First-principles data

| crystal | space group | functional | remark | theoretical band gap [eV] |
|---|---|---|---|---|
| Sm-Au-Al compound SmAu4Al8 | No. 139 | r²SCAN | 4f levels left out | 0.00 |